{"formula": "non-crystalline InGaZnO4", "case": "O atom (bonded to 2 In, 1 Ga and 1 Zn; 2.69 Å from the defect) at an O vacancy holding one H (charge -1; as H on metal; the missing O was bonded to 2 In and 2 Zn; nearest metals In at 2.0 Å, Zn at 2.0 Å, In at 2.5 Å, Zn at 2.8 Å and Ga at 3.6 Å)", "xc": "r2SCAN meta-GGA", "remark": "such values missed their lab check; a learned potential made the glass; it may ionize in a larger cell; metals trap two of the electrons, and in HSE06 such forms are almost never as stable as charge +1", "electric quadrupole coupling constant C_Q of the O-17 nucleus [MHz]": 4.67, "asymmetry parameter η of the electric field gradient tensor": 0.47}